Computed values

thermal ALD of Ru on Ru(0001) from Ru(dmpd)2, then O2, doses: 10 Pa for 2 s then 100 Pa for 10 s, with 5 s purges, dmpd: 2,4-dimethylpentadienyl
functional: a mean-field microkinetic model on r2SCAN+rVV10//rev-vdW-DF2 (worse than guessing on published processes)
remark: this model missed its lab check; the model has no sink for the precursor's carbon, so any that stays limits growth; self-limited growth
net Ru growth per cycle at 400 °C: 1.5 atoms/nm²